Calculated properties

Ba$_{3}$Yb$_{2}$O$_{5}$Te [P4/mmm, No. 123] | r2SCAN meta-GGA | bulk modulus B: 73 GPa
Ni$_{2}$MnV$_{3}$(PO$_{4}$)$_{6}$ [P1, No. 1] | r2SCAN+U | bulk modulus B: 147 GPa
YAg4 [I4/m] | r2SCAN meta-GGA | bulk modulus B: 90 GPa
zinc manganite (ZnMn$_{2}$O$_{4}$) [I4$_{1}$/a, No. 88] | r2SCAN+U | bulk modulus B: 173 GPa [experimental value: ZnMn2O4 (I41/amd): bulk modulus = 197 GPa]
ScZrAu$_{4}$ [P4/mmm, No. 123] | r2SCAN meta-GGA | bulk modulus B: 147 GPa
Zr$_{4}$Cu$_{3}$As$_{8}$ [P-4m2, No. 115] | r2SCAN meta-GGA | bulk modulus B: 117 GPa
Co$_{5}$Ni$_{4}$Ir [P1, No. 1] | r2SCAN meta-GGA | bulk modulus B: 231 GPa
HoMnB$_{4}$ [Pbam, No. 55] | r2SCAN meta-GGA | bulk modulus B: 195 GPa
CdC4N2H4Cl2 [C2/m] | r2SCAN+rVV10 | bulk modulus B: 24 GPa
VW2MnB4 [Pmm2] | r2SCAN meta-GGA | bulk modulus B: 301 GPa
Fr$_{6}$SnCl$_{8}$ [R-3, No. 148] | r2SCAN+rVV10 | bulk modulus B: 17 GPa
cobalt blue (CoAl$_{2}$O$_{4}$) | r2SCAN+U | bulk modulus B: 211 GPa